DFT results

AlI2Br [C2/m, #12] was studied in HSE06+D3, where its crystal density equals 3.344 g/cm³, its mean nearest-neighbour (NN) spacing equals 2.403 angstrom, its unit-cell parameter a equals 13.14 angstrom, its b lattice parameter equals 8.283 angstrom, its unit-cell edge length c equals 7.627 angstrom and its conventional unit-cell parameter β equals 120.3 °.
Within r2SCAN, K2LiScBr6 [I4/m, #87] is found to have an onset of the high-absorption region (α ≥ 10/μm) of 3.769 eV, a 589 nm reflectivity of 10.48 %, a refractive index at 589 nm of 1.958, a 589 nm extinction coefficient of 0.000, a refractive index at 193 nm of 2.078 and a 193 nm extinction coefficient of 0.684.
Within LDA, vacancy-ordered double perovskite Rb2SeBr6 (-2.4% axial strain in the [111] direction) (remark: doubtful) is found to have a conduction-band effective mass of 0.41 m_e.
Within rev-vdW-DF2, MnS2 [P63mc, #186] ((0001)-plane biaxial strain: -3.6%) is found to have a direction-averaged in-plane stress σ_ip (positive for tension) of -3.192 GPa.
In the lab, Ga2O3 (α, R-3c) shows a density of 6480 kg/m³. Ga2O3 [Pnma, #62] was studied in r2SCAN+D3(BJ), where its unit-cell parameter a equals 5.562 angstrom, its b lattice parameter equals 2.916 angstrom, its unit-cell edge length c equals 13.95 angstrom, its crystal density equals 5.502 g/cm³, its mean nearest-neighbour (NN) spacing equals 1.868 angstrom and its d_min(Ga–first shell) equals 1.844 angstrom.
Within PBEsol, GeSi5 [C222] is found to have an average volume per atom of 20.4 Å3/atom.
CdAg3 [P63/mmc, #194] ((0001)-plane biaxial strain: -1.5%) was studied in r2SCAN, where its average volume per atom equals 17.7 Å3/atom.
Within PBEsol, MnAgCu2 [R-3m] (at 15 GPa) is found to have an average volume per atom of 12.2 Å3/atom.
Experimentally, Cu2CdSnSe4 (tetragonal, I-42m) has a band gap of 0.96 eV. kesterite Cu2CdSnSe4 [I-4] was studied in r2SCAN, where its calculated energy gap equals 0.00 eV.
Cd2Zn2STe3 [R3m, #160] was studied in r2SCAN+D4, where its calculated energy gap equals 0.49 eV.
Pd5Co2Sn [I4/mmm, #139] was studied in MACE-MPA-0 (machine-learned potential), where its Voigt–Reuss–Hill shear modulus equals 55.96 GPa, its Hill Young's modulus E_H equals 149.8 GPa, its elastic stiffness constant C11 equals 208.8 GPa, its elastic stiffness constant C12 equals 130.2 GPa, its elastic stiffness constant C13 equals 129.7 GPa and its elastic stiffness constant C33 equals 192.1 GPa.
BaRu2SbP [I4mm] was studied in PET-OMAD-S (machine-learned potential) (remark: without LO-TO splitting), where its ω_max(Γ) equals 361 1/cm.
Within PBEsol, Ga4As3N [Pm-3m, #221] is found to have an average volume per atom of 16.7 Å3/atom.
Within DD-RSH-CAM, CdHfO3 [R-3] (on the lattice of CaHfO3) is found to have a calculated energy gap of 5.56 eV.
Au5Al [P4/mmm] was studied in PBEsol, where its average volume per atom equals 16.7 Å3/atom.
Within r2SCAN, Pd2AgCu2In [P3m1, #156] is found to have a density of states N(E) averaged over approximately E_F ± 0.2 eV of 0.309 states/eV per atom.
Within r2SCAN, Sn2SiGe2 [R3m, #160] is found to have a ΔH_f of 0.12 eV atom⁻¹.
BaSiSb2O8 [C2/m, #12] was studied in SevenNet-0 (machine-learned potential), where its average volume per atom equals 15.4 Å3/atom.
Within rev-vdW-DF2, HfZrSeO5 [Pm] (-0.5% uniaxial strain along [010]) (remark: doubtful) is found to have a hole effective mass (harmonic mean over directions) of 0.584 m_e.
SnBiS [C2/m, #12] (pressure: 1.5 GPa) was studied in rev-vdW-DF2, where its density of states N(E) averaged over approximately E_F ± 0.2 eV equals 0.240 states/eV per atom.
KCrF6 [R-3] (spins up-up-down) was studied in HSE06, where its magnetic moment per atom equals 0.04 μB/atom.
Within LDA, diamond cubic Si is found to have a relative energy vs. the P43212 polymorph of -126.4 meV per atom.
CsGaSe2 [Immm, #71] (pressure: 8 GPa) was studied in PBEsol, where its average volume per atom equals 25.4 Å3/atom.
Within r2SCAN, Cu3Pd3In2SnSb [Pm, #6] is found to have an average volume per atom of 17.9 Å3/atom.
Within M05-2X, Te2Se [R3m, #160] ((0001)-plane biaxial strain: -1.2%) is found to have a calculated energy gap of 2.61 eV.
Within PBEsol+SOC, YLuBi2 [P4/mmm] (on the lattice of YUBi2) is found to have a density of states N(E) averaged over approximately E_F ± 0.2 eV of 0.164 states/eV per atom.
Within r2SCAN, SrMg2Pt [Cmcm, #63] is found to have an average volume per atom of 24.9 Å3/atom.
AgGa6Sn [P4/mmm] was studied in r2SCAN, where its ΔH_f equals 0.16 eV atom⁻¹.
Within HSE06, Ru2CoAl4 [P4/mmm] is found to have a bulk modulus B_0 of 175 GPa.
Within HSE06+D3(BJ), Zr3S2Se2Te2 [P-3m1, #164] (P-3m1 configuration, 17% heteroatomic pairs) is found to have a calculated energy gap of 0.00 eV.
FeCuC5N6O [I4mm, #107] was studied in PBEsol, where its highest spin moment of any atom equals 0.627 Bohr magnetons.
ε1-Cu3Ge (-1% axial strain in the [100] direction) was studied in PBEsol, where its density of states N(E) averaged over approximately E_F ± 0.2 eV equals 0.276 states/eV per atom, its strain energy E_s equals 0.633 meV per atom and its axial stress under uniaxial loading (tensile positive) equals -1.510 GPa.